1. triclinic Ni$_{7}$PtSi$_{8}$ (P-1): DFT (r2SCAN) net magnetic moment μ 0.00 μB per atom
2. B-type pentoxide-type Nb$_{2}$O$_{5}$ (111)/In (101) interface: r²SCAN+rVV10 (remark: this method failed a lab check: a work of adhesion's change between two substrates) work of interfacial separation per unit area 0.490 J m⁻², interfacial work of adhesion (bounded above by 2γ of the metal) 0.489 J m⁻², wetting angle 93.1 degrees
3. ZrFe6Ga6 (Immm): DFT (r2SCAN) calculated E$_{g}$ 0.00 eV
4. film of rhombohedral MoS$_{2}$ (0001) on trigonal BaMg$_{2}$P$_{2}$ (0001): r²SCAN+rVV10 with HSE06 band edges E$_{v}$(MoS$_{2}$) - E$_{v}$(BaMg$_{2}$P$_{2}$) -0.515 eV, E$_{c}$(MoS$_{2}$) - E$_{c}$(BaMg$_{2}$P$_{2}$) -0.861 eV